DFT results

NbWSe2Te2 (space group P3m1) was studied in DFT (PBE) (remark: doubtful: it includes the strain energy of another functional's geometry), where its ΔH_f equals -0.40 eV/atom.

Within PBE+D3(BJ), Mg2SnHgO4 (space group R3m) is found to have a ΔH_f of -1.74 eV/atom.

Within DFT (PBE), TaMoC2 (space group R-3m) (remark: doubtful: it includes the strain energy of another functional's geometry) is found to have a ΔH_f of -0.27 eV/atom.

Within PBE+U, Gd2Mn12As3P4 (space group P-6) is found to have a ΔH_f of -0.54 eV/atom.

Within PET-OMAD-S (machine-learned potential), Hf3NbN4 (space group R-3m) is found to have a ΔH_f of -1.75 eV/atom.

Within PET-MAD-S 1.6 (machine-learned potential), BaAg4La (space group F-43m) is found to have a ΔH_f of -0.15 eV/atom.

When YAlO3 (perovskite, Pnma) is measured, the formation enthalpy is -1813.4 kJ/mol (298 K). hexagonal yttrium monoaluminate was studied in MS2 (remark: doubtful: it includes the strain energy of another functional's geometry), where its ΔH_f equals -3.33 eV/atom.

ordered In0.25Ga0.75Se (space group P3m1) was studied in DFT-LDA (remark: doubtful: it includes the strain energy of another functional's geometry), where its ΔH_f equals -0.53 eV/atom.

Ti2WCN2 (space group P3m1) was studied in PET-OMAD-S (machine-learned potential), where its ΔH_f equals -1.17 eV/atom.

Within DFT-LDA, NbCo (space group P-6m2) is found to have a ΔH_f of 0.16 eV/atom.

RuCo (space group R-3m) was studied in DFT (PBE) (remark: not the ground state), where its ΔH_f equals 0.21 eV/atom.

Cd3S2Se (space group Cm) was studied in MACE-MPA-0 (machine-learned potential), where its ΔH_f equals -0.64 eV/atom.

ordered HgS0.5Se0.5 (space group P3m1) was studied in PET-OMat-S (machine-learned potential), where its ΔH_f equals -0.15 eV/atom.

Within DFT-LDA, Nb4C3N (space group Pm-3m) is found to have a ΔH_f of -0.90 eV/atom.

Within MACE-MPA-0 (machine-learned potential), BaPbTi2O6 (space group Amm2) is found to have a ΔH_f of -2.85 eV/atom.

Within DFT (PBE), NbPtSi (space group F-43m) is found to have a ΔH_f of -0.40 eV/atom.

GeHfCSn (space group R3m) was studied in DFT-LDA, where its ΔH_f equals 0.34 eV/atom.

Li2MgSi2O6 (space group R-3) was studied in DFT-LDA (remark: doubtful: it includes the strain energy of another functional's geometry), where its ΔH_f equals -2.69 eV/atom.

PbMgCdSn2S5 (space group Amm2) was studied in DFT (PBE), where its ΔH_f equals -0.62 eV/atom.

Within optB86b-vdW, SnZnTe2 (space group Cm) (remark: doubtful: it includes the strain energy of another functional's geometry) is found to have a ΔH_f of -0.24 eV/atom.

In2GaAlSb4 (space group R3m) was studied in DFT (PBEsol), where its ΔH_f equals -0.08 eV/atom.

Within PET-OMat-S (machine-learned potential), Rb2GeSnIBr5 (space group Pmmm) is found to have a ΔH_f of -1.20 eV/atom.

Within DFT (PBEsol), AgCuAu2Sn2 (space group Cmcm) is found to have a ΔH_f of -0.07 eV/atom.

Within DFT (PBEsol), YSc2GaN4 (space group R3m) (remark: doubtful: it includes the strain energy of another functional's geometry) is found to have a ΔH_f of -1.54 eV/atom.

ordered In0.5Al0.5Bi (space group P3m1) was studied in SevenNet-l3i5 (machine-learned potential), where its ΔH_f equals 0.06 eV/atom.

ordered PbS0.5Se0.5 (space group R-3m) was studied in MS2 (remark: doubtful: it includes the strain energy of another functional's geometry), where its ΔH_f equals -0.52 eV/atom.

VMn7C2 (space group P4/mmm) was studied in DFT (PBEsol) (remark: doubtful: it includes the strain energy of another functional's geometry), where its ΔH_f equals -0.02 eV/atom.

Within RPBE, Zr3GeSi2N8 (space group Pm) (remark: doubtful: it includes the strain energy of another functional's geometry) is found to have a ΔH_f of -0.91 eV/atom.

InGaAlSb3 (space group Imm2) was studied in DFT (PBE), where its ΔH_f equals -0.14 eV/atom.

ThPb (space group Pm-3m) was studied in PET-MAD-S 1.6 (machine-learned potential), where its ΔH_f equals -0.43 eV/atom.

Within MACE-MPA-0+D3(BJ) (machine-learned potential), ordered Zr0.5Hf0.5O2 (space group P-4m2) is found to have a ΔH_f of -3.66 eV/atom.

TaRu3O8 (space group Cmmm) was studied in DFT (PBE), where its ΔH_f equals -1.51 eV/atom.